DFT results

formula, space group, system, method, minimum Al–S interatomic distance in charge state +1 [angstrom], off-center displacement of Al (charge state +1) [angstrom]
cubic ordered ZnSe₀.₂₅S₀.₇₅, P4̄3m, "Al_{Zn} defect, chemically ordered alloy", r²SCAN, 2.28, 0.02